Simulation summary

Crystal, Symmetry, System, Method, Result
Sn2SiGe2(010) surface, "C2/m, monoclinic", 5.7 Å film, r²SCAN, nearest-neighbor distance averaged over all atoms 2.682 Å; slab thickness between the outermost nuclei 4.446 Å; shortest interatomic distance d_min 2.554 Å
VBiO3(100) surface, "Pnma, orthorhombic", 5.6 Å film, r²SCAN, nearest-neighbor distance averaged over all atoms 1.941 Å; slab thickness between the outermost nuclei 4.552 Å; shortest interatomic distance d_min 1.815 Å
U2Ru2Sn(100) surface, "P4/mbm, tetragonal", 3.7 Å film, r²SCAN, nearest-neighbor distance averaged over all atoms 2.565 Å; slab thickness between the outermost nuclei 2.329 Å; shortest interatomic distance d_min 2.544 Å
Nb2WCrC2(110) surface, "P4mm, tetragonal", 8.9 Å film, r²SCAN, nearest-neighbor distance averaged over all atoms 2.060 Å; slab thickness between the outermost nuclei 6.991 Å; shortest interatomic distance d_min 1.919 Å
Ru2ZnAl3, P4/mmm, "(101) surface, 11.7 Å film", r²SCAN, nearest-neighbor distance averaged over all atoms 2.514 Å; slab thickness between the outermost nuclei 10.93 Å; shortest interatomic distance d_min 2.466 Å
LaYNi4Sn2(11-20) surface, "P-6m2, hexagonal", 4.3 Å film, r²SCAN, nearest-neighbor distance averaged over all atoms 2.455 Å; slab thickness between the outermost nuclei 2.666 Å; shortest interatomic distance d_min 2.371 Å
LaNiGe(100) surface, "P4/nmm, tetragonal", 10.5 Å film, r²SCAN, nearest-neighbor distance averaged over all atoms 2.547 Å; slab thickness between the outermost nuclei 8.742 Å; shortest interatomic distance d_min 2.372 Å
strontium hexafluorotitanate (SrTiF6), "R-3m, rhombohedral", "(11-20) surface plane, 10.7 Å film", HSE06, nearest-neighbor distance averaged over all atoms 1.952 Å; slab thickness between the outermost nuclei 9.878 Å; shortest interatomic distance d_min 1.829 Å
beta-B2O3, Cmc21, "(010) surface, 9.2 Å film", PBEsol, nearest-neighbor distance averaged over all atoms 1.404 Å; slab thickness between the outermost nuclei 7.947 Å; shortest interatomic distance d_min 1.336 Å
Co2PdNi5(11-20) surface, "R3m, rhombohedral", 5.0 Å film, PBEsol, nearest-neighbor distance averaged over all atoms 2.372 Å; slab thickness between the outermost nuclei 4.248 Å; shortest interatomic distance d_min 2.320 Å
RbTlCdSe2(010) surface, "C2/m, monoclinic", 8.8 Å film, PBEsol, nearest-neighbor distance averaged over all atoms 2.806 Å; slab thickness between the outermost nuclei 7.007 Å; shortest interatomic distance d_min 2.527 Å
KSmPdO3(100) surface, "C2/m, monoclinic", 6.3 Å film, PBEsol, nearest-neighbor distance averaged over all atoms 2.207 Å; slab thickness between the outermost nuclei 4.035 Å; shortest interatomic distance d_min 1.963 Å
NbMoN2(11-20) surface, "P63/mmc, hexagonal", 7.2 Å film, r²SCAN, nearest-neighbor distance averaged over all atoms 2.102 Å; slab thickness between the outermost nuclei 5.743 Å; shortest interatomic distance d_min 2.057 Å
TaCo2NiSi5, -, "(11-20) thin film, about 8 Å thick (on the ordered crystal's own axes), with Pt for the outermost Co", PBEsol, nearest-neighbor distance averaged over all atoms 2.323 Å; thickness between the outermost atoms 6.101 Å; first-neighbor distance from a substitutional site to the film's host atoms 2.400 Å
NpPd2Ge2, I4/mmm, "(100) surface, 6.2 Å film", PBEsol, nearest-neighbor distance averaged over all atoms 2.561 Å; slab thickness between the outermost nuclei 4.463 Å; shortest interatomic distance d_min 2.417 Å
V4W5(001) surface, "C2/m, monoclinic", 6.5 Å film, r²SCAN, nearest-neighbor distance averaged over all atoms 2.527 Å; slab thickness between the outermost nuclei 5.511 Å; shortest interatomic distance d_min 2.499 Å
Mg2Zr2Ti(110) surface, "I4/mmm, tetragonal", 8.5 Å film, r²SCAN, nearest-neighbor distance averaged over all atoms 2.939 Å; slab thickness between the outermost nuclei 6.721 Å; shortest interatomic distance d_min 2.803 Å
MgCu2SiSe3Te, Cm, "(010) surface, 8.2 Å film", HSE06, nearest-neighbor distance averaged over all atoms 2.357 Å; slab thickness between the outermost nuclei 8.244 Å; shortest interatomic distance d_min 2.210 Å
HfZr2NbN4, P4/mmm, "(110) surface, 4.5 Å film", r²SCAN, nearest-neighbor distance averaged over all atoms 2.181 Å; slab thickness between the outermost nuclei 2.734 Å; shortest interatomic distance d_min 2.119 Å
CaNi2P4(010) surface, "Fddd, orthorhombic", 9.2 Å film, r²SCAN, nearest-neighbor distance averaged over all atoms 2.261 Å; slab thickness between the outermost nuclei 8.230 Å; shortest interatomic distance d_min 2.120 Å
Pt2Cu5Ge(100) surface, "Pbam, orthorhombic", 7.9 Å film, r²SCAN, nearest-neighbor distance averaged over all atoms 2.467 Å; slab thickness between the outermost nuclei 7.153 Å; shortest interatomic distance d_min 2.410 Å
Pt4Cu, I4/m, "(110) surface, 12.9 Å film", r²SCAN, nearest-neighbor distance averaged over all atoms 2.645 Å; slab thickness between the outermost nuclei 11.70 Å; shortest interatomic distance d_min 2.582 Å
RhPt2Ge4(010) surface, "C2/m, monoclinic", 6.7 Å film, r²SCAN, nearest-neighbor distance averaged over all atoms 2.409 Å; slab thickness between the outermost nuclei 5.096 Å; shortest interatomic distance d_min 2.369 Å
platinum dioxide (PtO2), "Pa-3, cubic", "(001) surface plane, 9.8 Å film", r²SCAN, nearest-neighbor distance averaged over all atoms 1.967 Å; slab thickness between the outermost nuclei 9.113 Å; shortest interatomic distance d_min 1.883 Å
stannite Cu2HgSiTe4, I-42m, "(100) surface, 15.2 Å film", PBEsol, nearest-neighbor distance averaged over all atoms 2.603 Å; slab thickness between the outermost nuclei 15.34 Å; shortest interatomic distance d_min 2.489 Å
TiNiSi2(100) surface, "P4/nmm, tetragonal", 10.7 Å film, r²SCAN, nearest-neighbor distance averaged over all atoms 2.391 Å; slab thickness between the outermost nuclei 9.230 Å; shortest interatomic distance d_min 2.179 Å
Y2GaSi2, -, "(100) thin film, about 8 Å thick (on the ordered crystal's own axes), with Tb for the outermost Y", PBEsol, nearest-neighbor distance averaged over all atoms 2.657 Å; thickness between the outermost atoms 6.204 Å; first-neighbor distance from a substitutional site to the film's host atoms 2.894 Å
Ag5Cu2(100) surface, "C2/m, monoclinic", 14.2 Å film, r²SCAN, nearest-neighbor distance averaged over all atoms 2.643 Å; slab thickness between the outermost nuclei 13.61 Å; shortest interatomic distance d_min 2.495 Å
HfZrS4, C2/m, "sheet, 2 layers", r²SCAN+D3(BJ), nearest-neighbor distance averaged over all atoms 2.548 Å; thickness between the outermost atoms 8.769 Å; mean interlayer distance 5.878 Å
CoCuSn4(101) surface, "P4/mmm, tetragonal", 3.6 Å film, r²SCAN, nearest-neighbor distance averaged over all atoms 2.693 Å; slab thickness between the outermost nuclei 1.767 Å; shortest interatomic distance d_min 2.683 Å
ZrAuCu(11-20) surface, "P-6m2, hexagonal", 6.7 Å film, r²SCAN, nearest-neighbor distance averaged over all atoms 2.673 Å; slab thickness between the outermost nuclei 4.663 Å; shortest interatomic distance d_min 2.577 Å
Co4Pt4Ni(110) surface, "I4/mmm, tetragonal", 11.2 Å film, PBEsol, nearest-neighbor distance averaged over all atoms 2.537 Å; slab thickness between the outermost nuclei 9.460 Å; shortest interatomic distance d_min 2.405 Å